Simulation summary

clean (100) surface of silicon with buckled dimers in a p(2×2) arrangement, one impact of a neutral 50 eV Ne atom, incident along the normal, aimed at a point 0.1 Å from the highest Si atom, on a line that passes 0.10 Å from Si at the top and 1.82 Å from Si 1.4 Å below the top, slab at 0 K, depths below the host's highest atom, negative above it by r²SCAN molecular dynamics (remark: the pseudopotentials make the closest collision's repulsion too low; one trajectory, not a mean) -> instantaneous separation r between the projectile and its nearest neighbour at 31.1 fs 2.98 Å, instantaneous separation r between the projectile and its nearest neighbour at 45.6 fs 3.49 Å
β-Si3N4(0001) (clean, reconstructed surface), one impact of a neutral 25 eV Br atom, incident along the normal, aimed at a point 0.1 Å from the highest Si atom, on a line that passes 0.10 Å from Si 0.6 Å below the top and 1.66 Å from N at the top, slab at 0 K, depths below the host's highest atom, negative above it by r²SCAN molecular dynamics (remark: one trajectory, not a mean) -> instantaneous separation r between the projectile and its nearest neighbour at 1.2 fs 3.70 Å, instantaneous separation r between the projectile and its nearest neighbour at 9.2 fs 3.15 Å, instantaneous separation r between the projectile and its nearest neighbour at 17.2 fs 2.64 Å, instantaneous separation r between the projectile and its nearest neighbour at 25.3 fs 1.99 Å, instantaneous separation r between the projectile and its nearest neighbour at 32.4 fs 1.61 Å, instantaneous separation r between the projectile and its nearest neighbour at 36.4 fs 1.69 Å